Calculated properties

hybrid DFT (HSE06) predicts that the (Al_Ga + Mn_Ga) complex in wurtzite gallium nitride (charge +1, spin 3/2, about C1 symmetry, nucleus: Mn with 4 N at 1.87 to 1.93 Å, part of the defect and with the most spin) (remark: transition-metal guests' couplings missed their lab check; the orbital term is left out, and may be large) has a ⁵⁵Mn A-tensor principal component (smallest in magnitude) of -46.2 MHz, a principal value of A(⁵⁵Mn) with the second-largest magnitude of -71.3 MHz, a ⁵⁵Mn hyperfine matrix eigenvalue with the largest absolute value of -140 MHz and a core-polarization (CP) term of the ⁵⁵Mn isotropic HFCC of -257 MHz.